- tetragonal (P42/nmc) HfO2 with Al on 6.25% of the cation sites, Si on 3.12% of the cation sites and compensating vacancies on 1.56% of the O sites, stress-free, one quasi-random Hf29Al2SiO63 cell: r²SCAN+rVV10 (remark: the tetragonal cell is distorted, and is tetragonal only on average) Z*(Al), mean 3.26 e, Z*(Hf), mean 5.15 e, Z*(Si), mean 3.49 e, Z*(O), mean -2.53 e
- hexagonal wurtzite AlN with compensating cation and N vacancies at sublattice site fractions of 2.08% and 2.08% respectively, Al$_{47}$N$_{47}$ periodic cell, no epitaxial constraint, relaxed lattice: r²SCAN+rVV10 average Born dynamical charge of Al transverse to the c axis 2.51 e, mean Z*$_{∥}$(Al), parallel to c 2.67 e, average Born dynamical charge of N transverse to the c axis -2.51 e, mean Z*$_{∥}$(N), parallel to c -2.67 e
- wurtzite AlN co-doped with Zn (6.25% of cation sites) and W (2.08% of cation sites), σ = 0, single SQS configuration, Al$_{44}$Zn$_{3}$WN$_{48}$: r²SCAN+rVV10 average Born dynamical charge of Al transverse to the c axis 2.57 e, mean Z*$_{∥}$(Al), parallel to c 2.72 e, average Born dynamical charge of Zn transverse to the c axis 1.77 e, mean Z*$_{∥}$(Zn), parallel to c 1.87 e, average Born dynamical charge of W transverse to the c axis 3.37 e, mean Z*$_{∥}$(W), parallel to c 4.59 e
- wurtzite AlN co-doped with Mg (16.7% of cation sites) and Hf (16.7% of cation sites), (0001) layer biaxially strained by +2%, one Al$_{32}$Mg$_{8}$Hf$_{8}$N$_{48}$ quasirandom cell, no configurational averaging: r²SCAN+rVV10 average Born dynamical charge of Al transverse to the c axis 2.61 e, mean Z*$_{∥}$(Al), parallel to c 2.79 e, average Born dynamical charge of Mg transverse to the c axis 1.84 e, mean Z*$_{∥}$(Mg), parallel to c 2.06 e, average Born dynamical charge of Hf transverse to the c axis 3.54 e, mean Z*$_{∥}$(Hf), parallel to c 4.20 e